We ran HISS on the (001) surface of Nb2Sn (I4/mmm) (9.1 Å film) and found that its work function is 3.56 eV. We ran DFT-HSE06 on the Pd_i[0] defect in CuPd3Ba8 (R-3m) (24-atom cell, from the pure elements) (remark: doubtful: it includes the strain energy of another functional's geometry) and found that its E_f is -1.27 eV. When the Zr_Ni defect (8-fold site) in Ni4Ti3 (R-3) (12.5% Zr) is calculated with SOGGA11, the density of states within about 0.4 eV of the Fermi energy is 1.162 states/eV per atom. We ran WC on the Bi_Ge defect (site 3 of 6) in Ge6Si3C (Cm) (1 in 18) and found that its density of states within about 0.4 eV of the Fermi energy is 0.188 states/eV per atom. When the Zn_Pt defect (next to 2 In and 10 Pt) in InPt5 (P-62m) (1 in 30) is calculated with DFT-PBEsol, the density of states within about 0.4 eV of the Fermi energy is 0.904 states/eV per atom. We ran EV93 on ScTiCu4In2 (P4/mmm) and found that its density of states within about 0.4 eV of the Fermi energy is 0.635 states/eV per atom. We ran EAM (force field) on a Pt3W(0001) slab (P63/mmc) (9.2 Å film) and found that its surface energy per unit area is 1.98 J m-2. When Zn2SeTe (Cm) is calculated with DFT-r2SCAN, the average electron effective mass is 0.12 m_0.